First-principles data

AlInS3 (R3m, #160) (on the lattice of AlInSe3) was studied in DFT-LDA, where its calculated E_g^dir equals 1.266 eV.

Y3Sc3C2 (C2/m, #12) (C2/m order with 50% unlike pairs) was studied in r²SCAN, where its enthalpy of formation equals -0.34 eV atom⁻¹.

Within SevenNet-l3i5 (machine-learned potential), NaYZn2Ga2 (P-3m1, #164) is found to have a bulk modulus K of 33 GPa.

Within OFR2, RbAuTeSe2 (C2/c, #15) is found to have a cell volume per atom of 30.8 Å^3/atom.

Pb2Zn4SSe5 (P3m1) was studied in HSE, where its density equals 5.696 g/cm3, its mean distance to the closest neighbouring atom equals 2.552 Å, its lattice constant a equals 4.057 Å, its unit-cell edge length c equals 22.56 Å and its average Zn-site bond length (4 nearest neighbors) equals 2.472 Å.

Within HSE, LuInSn2 (P4/nmm, #129) (+1.5% shear strain between [110] and [001]) is found to have a density of states within about 0.2 eV of the Fermi energy of 0.376 states/eV per atom, a strain energy per atom of 0.435 meV/atom and a shear stress of 0.403 GPa.

Within GGA-PBEsol, UFeSe3 (Cmcm, #63) (remark: doubtful) is found to have a density of states within about 0.2 eV of the Fermi energy of 1.769 states/eV per atom and a spin polarization around the Fermi energy of 36.15 %.

Within r2SCAN+SOC, Sc3Ga2Al2N7 (R3m, #160) is found to have a harmonic average of the effective mass of holes over crystal directions of 0.616 mₑ.